## InPSeS<sub>3</sub> (No. 1), at a temperature of 300 K
r²SCAN+rVV10 results
lattice thermal conductivity: 3.0 W/(m K)
isotopically pure lattice thermal conductivity: 3.1 W/(m K)
lattice thermal conductivity in 100 nm grains: 1.9 W/(m K)
lattice thermal diffusivity: 2.1 mm²/s
isochoric heat capacity: 1.45 MJ/(m³ K)
heat capacity weighted anharmonic linewidth percent of frequency: 1.3

## CaCrB3O7 (Cmme)
r²SCAN+U results
rms displacement along one axis at 298 K (Ca): 0.092 Å
rms displacement along one axis at 298 K (Cr): 0.051 Å
rms displacement along one axis at 298 K (B): 0.059 Å
rms displacement along one axis at 298 K (O): 0.063 Å

## SrCa2BiN (P4/mmm), at 300 K
r²SCAN+rVV10 results
frequency below which heat is carried in 100 nm grains (50%): 100 cm-1
frequency below which heat is carried in 100 nm grains (90%): 293 cm-1

## AsP<sub>3</sub> (No. 8), at a temperature of 300 K
r²SCAN+rVV10 results
cubic forces at classical thermal displacements percent of harmonic: 15
four phonon percent of heat carrying phonons scattering: 11
tunnelling percent of conductivity: 0.00